| compound | space group | measured | theory | result |
|---|---|---|---|---|
| Pd5AlP | P4/mmm | - | r²SCAN | ρ 9.55 g/cc; ΔE vs. competing phases -31 meV/atom; cohesive energy 4.60 eV atom⁻¹; electronic DOS g(E_F) 0.13 per eV per atom |
| BaPdAs2 | Cmcm | - | r²SCAN | ρ 6.92 g/cc; ΔE vs. competing phases -18 meV/atom; cohesive energy 3.89 eV atom⁻¹; electronic DOS g(E_F) 0.30 per eV per atom |
| PuNiIn5 | P4/mmm | - | r²SCAN | ρ 9.24 g/cc; ΔE vs. competing phases -13 meV/atom; cohesive energy 3.20 eV atom⁻¹; electronic DOS g(E_F) 0.47 per eV per atom |
| Ba2LaCu2TaO8 | P4/mmm | - | r²SCAN | ρ 7.41 g/cc; ΔE vs. competing phases -21 meV/atom; cohesive energy 5.97 eV atom⁻¹ |
| Fe4Zn | Fmmm | - | r²SCAN | ρ 7.94 g/cc; ΔE vs. competing phases 9 meV/atom; cohesive energy 4.03 eV atom⁻¹; electronic DOS g(E_F) 0.52 per eV per atom |
| ScNi | Pm-3m | - | r²SCAN | ρ 5.53 g/cc; ΔE vs. competing phases -48 meV/atom; cohesive energy 4.81 eV atom⁻¹; electronic DOS g(E_F) 0.65 per eV per atom |
| Ba3AgCd2In | Cmcm | - | r²SCAN | ρ 5.79 g/cc; ΔE vs. competing phases 39 meV/atom; cohesive energy 2.30 eV atom⁻¹; electronic DOS g(E_F) 0.66 per eV per atom |
| YSbSe3 | P2_1/m | - | r²SCAN+rVV10 | ρ 5.24 g/cc; ΔE vs. competing phases 30 meV/atom; cohesive energy 4.26 eV atom⁻¹ |
| Fe7Co | R-3m | - | r²SCAN | ρ 8.06 g/cc; ΔE vs. competing phases 7 meV/atom; cohesive energy 4.73 eV atom⁻¹; electronic DOS g(E_F) 0.60 per eV per atom |
| KTaO(P2O7) | P2_1/c | - | r²SCAN | ρ 3.80 g/cc; ΔE vs. competing phases 32 meV/atom; cohesive energy 5.83 eV atom⁻¹ |
| Rb2HgSnSe4 | I-42m | - | r²SCAN+rVV10 | ρ 5.58 g/cc; ΔE vs. competing phases -22 meV/atom; cohesive energy 2.97 eV atom⁻¹ |
| SbSe2 | P-3m1 | - | r²SCAN+rVV10 | ρ 5.83 g/cc; ΔE vs. competing phases 57 meV/atom; cohesive energy 2.92 eV atom⁻¹; electronic DOS g(E_F) 0.52 per eV per atom |
| ordered Mg0.5Zn0.5S | P-4m2 | - | r²SCAN | ρ 3.03 g/cc; ΔE vs. competing phases 31 meV/atom; cohesive energy 3.57 eV atom⁻¹ |
| MoP | Pnma | MoP (P-6m2): density 7.5 g/cm³ | r²SCAN | ρ 7.25 g/cc; ΔE vs. competing phases 99 meV/atom; cohesive energy 5.11 eV atom⁻¹; electronic DOS g(E_F) 0.47 per eV per atom |
| Sc3ZrN3 | C2/m | - | r²SCAN | ρ 4.75 g/cc; ΔE vs. competing phases 60 meV/atom; cohesive energy 6.41 eV atom⁻¹; electronic DOS g(E_F) 0.38 per eV per atom |
| Ga4AsP3 | Amm2 | - | r²SCAN+rVV10 | ρ 4.49 g/cc; ΔE vs. competing phases 7 meV/atom; cohesive energy 3.72 eV atom⁻¹ |